First-principles data

When an O vacancy near the interface of amorphous SiO2 on amorphous InGaZnO4 (1.6 Å into the amorphous SiO2 from interface 1, at a site bonded to 2 Si + 1 Zn) is calculated with r²SCAN (remark: one site in one model; a nearby site is lower; a lower state of another sort isn't counted; the same calculation in HSE06 missed its lab check), the spacing of the (q/q−1) and (q+1/q) charge transition levels, U_eff = ε(q/q−1) − ε(q+1/q), at q = +1 is -3.36 eV.
We ran r²SCAN on N_O in a-Ga2O3 (O site, first coordination shell in the undefected structure: 3 Ga at 1.86, 1.89, 1.96 Å) (remark: a learned potential made the glass; not checked against measurements, and a related check on crystals missed; a single hole may be bound too weakly; one site in one model) and found that its defect correlation energy U_eff is 0.73 eV.